Computed values

[r²SCAN+rVV10] Cd3 Se1 Te5 Zn3 (Cm, no. 8): calculated density = 5.842 g/cm3, mean nearest-neighbour (NN) spacing = 2.636 Å, cell parameter a = 7.460 Å, b-axis lattice constant = 11.98 Å, lattice constant c = 8.476 Å, conventional-cell β = 110.3 deg
[r²SCAN] Sr2GaO3H (I4mm): calculated density = 5.114 g/cm3, mean nearest-neighbour (NN) spacing = 2.169 Å, cell parameter a = 3.850 Å, lattice constant c = 12.88 Å, mean distance between the gallium site and the 5 closest atoms = 1.943 Å
[PBEsol] P1 Rh1 (Cmcm, no. 63): calculated density = 7.361 g/cm3, mean nearest-neighbour (NN) spacing = 2.290 Å, cell parameter a = 3.544 Å, b-axis lattice constant = 7.832 Å, lattice constant c = 4.352 Å, mean distance between the rhodium site and the 5 closest atoms = 2.368 Å
[r²SCAN] Nb1 Ta3 Ti2 W6 (Immm, no. 71): calculated density = 15.37 g/cm3, mean nearest-neighbour (NN) spacing = 2.749 Å, cell parameter a = 4.578 Å, b-axis lattice constant = 9.017 Å, lattice constant c = 9.603 Å, mean distance between the titanium site and the 8 closest atoms = 2.781 Å
[HSE06] CdAl4P4Te (R3m): calculated density = 3.445 g/cm3, mean nearest-neighbour (NN) spacing = 2.420 Å, cell parameter a = 3.960 Å, lattice constant c = 50.23 Å, mean distance between the tellurium site and the 4 closest atoms = 2.725 Å
[PBEsol] La4 O1 Zn2 (I4/mmm, no. 139): calculated density = 6.459 g/cm3, mean nearest-neighbour (NN) spacing = 2.643 Å, cell parameter a = 4.980 Å, lattice constant c = 14.56 Å, mean distance between the zinc site and the 5 closest atoms = 3.023 Å
[r²SCAN] La6 O2 Zr3 (I4/mmm, no. 139): calculated density = 6.022 g/cm3, mean nearest-neighbour (NN) spacing = 2.670 Å, cell parameter a = 4.993 Å, lattice constant c = 25.20 Å, average first-shell bond length around the Zr site = 3.409 Å
[r²SCAN] Li3 Pt1 (Pmmm, no. 47): calculated density = 6.176 g/cm3, mean nearest-neighbour (NN) spacing = 2.468 Å, cell parameter a = 2.758 Å, b-axis lattice constant = 3.966 Å, lattice constant c = 5.307 Å, mean distance between the lithium site and the 12 closest atoms = 2.762 Å
[r²SCAN] C1 Ge3 Si3 Sn1 (Pm, no. 6): calculated density = 4.462 g/cm3, mean nearest-neighbour (NN) spacing = 2.208 Å, cell parameter a = 6.669 Å, b-axis lattice constant = 3.818 Å, lattice constant c = 6.720 Å, conventional-cell β = 109.7 deg
[r²SCAN] Cd2 Hg3 S5 (R3m, no. 160): calculated density = 6.358 g/cm3, mean nearest-neighbour (NN) spacing = 2.555 Å, cell parameter a = 4.181 Å, lattice constant c = 51.07 Å, mean distance between the sulfur site and the 4 closest atoms = 2.558 Å
[rVV10] C3 W2 (P6_3/mmc, no. 194): calculated density = 13.47 g/cm3, mean nearest-neighbour (NN) spacing = 2.108 Å, cell parameter a = 2.987 Å, lattice constant c = 12.89 Å, average first-shell bond length around the C site = 2.126 Å
[r²SCAN] Cu2 Ge1 Hg1 S1 Se1 Te2 (Cm, no. 8): calculated density = 6.358 g/cm3, mean nearest-neighbour (NN) spacing = 2.430 Å, cell parameter a = 8.375 Å, b-axis lattice constant = 8.432 Å, lattice constant c = 7.030 Å, conventional-cell β = 126.2 deg
[r²SCAN] SrZnCdGeSi (C2): calculated density = 5.663 g/cm3, mean nearest-neighbour (NN) spacing = 2.705 Å, mean bond length at the Zn site for 4-fold coordination = 2.671 Å, mean bond length at the Cd site for 4-fold coordination = 2.671 Å
[r²SCAN] Cd5 Se4 Te1 (C2/m, no. 12): calculated density = 6.942 g/cm3, mean nearest-neighbour (NN) spacing = 2.794 Å, cell parameter a = 13.57 Å, b-axis lattice constant = 4.066 Å, lattice constant c = 10.03 Å, conventional-cell β = 119.6 deg
[r²SCAN] Al1 Fe6 Ga1 Ge4 (Immm, no. 71): calculated density = 6.856 g/cm3, mean nearest-neighbour (NN) spacing = 2.486 Å, cell parameter a = 4.995 Å, b-axis lattice constant = 8.101 Å, lattice constant c = 8.647 Å, mean bond length at the Ga site for 6-fold coordination = 2.495 Å
[r²SCAN] HfTiSi (P4/nmm): calculated density = 8.234 g/cm3, mean nearest-neighbour (NN) spacing = 2.691 Å, cell parameter a = 3.759 Å, lattice constant c = 7.263 Å, mean distance between the hafnium site and the 5 closest atoms = 2.756 Å
[r²SCAN] Al1 As1 P1 Y1 (R3m, no. 160): calculated density = 3.431 g/cm3, mean nearest-neighbour (NN) spacing = 2.523 Å, cell parameter a = 4.180 Å, lattice constant c = 42.57 Å, mean distance between the yttrium site and the 4 closest atoms = 2.692 Å
[r²SCAN] Al3 Ga2 Ge1 La6 (C2, no. 5): calculated density = 5.455 g/cm3, mean nearest-neighbour (NN) spacing = 2.934 Å, cell parameter a = 9.645 Å, b-axis lattice constant = 11.69 Å, lattice constant c = 6.267 Å, conventional-cell β = 103.9 deg
[r²SCAN+rVV10] Cr1 Se4 V1 (P2/m, no. 10): calculated density = 5.647 g/cm3, mean nearest-neighbour (NN) spacing = 2.489 Å, mean bond length at the V site for 6-fold coordination = 2.492 Å, mean bond length at the Cr site for 6-fold coordination = 2.493 Å
[r²SCAN] In5 P1 Sb4 (I-4, no. 82): calculated density = 5.486 g/cm3, mean nearest-neighbour (NN) spacing = 2.705 Å, cell parameter a = 10.14 Å, lattice constant c = 6.423 Å, mean distance between the indium site and the 4 closest atoms = 2.783 Å
[r²SCAN] Mg1 O3 Zn2 (Pmn2_1, no. 31): calculated density = 4.760 g/cm3, mean nearest-neighbour (NN) spacing = 1.967 Å, cell parameter a = 3.225 Å, b-axis lattice constant = 9.646 Å, lattice constant c = 4.554 Å, mean distance between the oxygen site and the 4 closest atoms = 1.972 Å
[r²SCAN] O8 Ti1 V4 (C2/m, no. 12) (remark: not the ground state): calculated density = 4.489 g/cm3, mean nearest-neighbour (NN) spacing = 1.931 Å, cell parameter a = 11.12 Å, b-axis lattice constant = 3.013 Å, lattice constant c = 9.763 Å, conventional-cell β = 120.8 deg
[r²SCAN] Al2 B4 N5 P1 (R3, no. 146): calculated density = 3.115 g/cm3, mean nearest-neighbour (NN) spacing = 1.630 Å, cell parameter a = 4.948 Å, lattice constant c = 14.95 Å, mean distance between the phosphorus site and the 3 closest atoms = 1.945 Å
[r²SCAN] Ge1 In1 Na1 O4 (I-4, no. 82): calculated density = 4.045 g/cm3, mean nearest-neighbour (NN) spacing = 1.881 Å, cell parameter a = 5.039 Å, lattice constant c = 8.876 Å, mean distance between the indium site and the 4 closest atoms = 2.043 Å